## Sr2RuH6 (Fm-3m)
GGA-PBEsol results
bulk modulus B: 52 GPa

## HfRh₄Zn₂Al (P4/mmm, No. 123), Cd_Al, 1 in 4
HSE06 hybrid DFT results
substitution energy E_sub: 2.44 eV